Crystal, Space group, Method, g(EF) [per eV per atom]
orthorhombic Mn2Pd5In, Pbam, r2SCAN meta-GGA, 0.22